Simulation summary

Compound, Space group, System, Theory, Remark, Result
MnWF₆, "R3̄, #148", -, PW91, -, density of states within about 0.2 eV of the Fermi level 0.838 states/eV per atom; spin polarisation near the Fermi level -100 %; largest spin moment on one atom 4.563 μB
ZrNbSi4, Amm2, on the lattice of TiNbSi4, PBEsol, -, density of states within about 0.2 eV of the Fermi level 0.393 states/eV per atom
Zr₂CN, "P4/mmm, #123", -1.5% biaxial strain in the (100) plane, PBEsol+SOC, -, density of states within about 0.2 eV of the Fermi level 0.249 states/eV per atom; mean Fermi velocity 8.081 10⁵ m/s
ordered Ta₀.₂₅Nb₀.₇₅As₀.₂₅P₀.₇₅, "Cm, #8", +3% biaxial strain in the (001) plane, SCAN, doubtful, density of states within about 0.2 eV of the Fermi level 0.130 states/eV per atom